Ga3 N3 Ti4 Y2 (space group C2/c) by r2SCAN → Y 4d PDOS per atom integrated over occupied states 1.9, normalized first moment of the occupied Y 4d projected density of states about EF -2.93 eV, Ti 3d PDOS per atom integrated over occupied states 2.7, normalized first moment of the occupied Ti 3d projected density of states about EF -2.60 eV, Ga 4s PDOS per atom integrated over occupied states 1.1, normalized first moment of the occupied Ga 4s projected density of states about EF -6.91 eV
ScPd2In7 (space group I4/mmm) by r2SCAN → Drude plasma energy ħΩ_p 5.06 eV, rms electron group velocity at EF 8.33 ×10⁵ m/s, product of resistivity and mean free path 17.5 ×10⁻¹⁶ Ω m², ħω_p,min 3.99 eV, ωp,max 5.52 eV, ρλ along the most favorable axis 14.9 ×10⁻¹⁶ Ω m²